Compound & Symmetry & Case & Method & Remark & Electron effective mass [m0] \\
\hline
MgZn$_{4}$CdS$_{6}$ (magnesium zinc cadmium sulfide) & C2 & - & PBE+D3 & - & 0.18 \\
θ-Al$_{2}$O$_{3}$ & C2/m & -0.8% uniaxial strain parallel to [010] & BLYP+D3(BJ) & - & 0.42 \\
W$_{3}$MoO$_{12}$ (tungsten molybdenum oxide) & Pmm2 & +2.25% biaxial strain parallel to (001) & PBE & doubtful & 0.24 \\
Li$_{2}$TaNbO$_{6}$ (lithium tantalum niobium oxide) & R3 & - & PBEsol & doubtful: the result may have an error that comes from the set-up or the analysis & 1.56 \\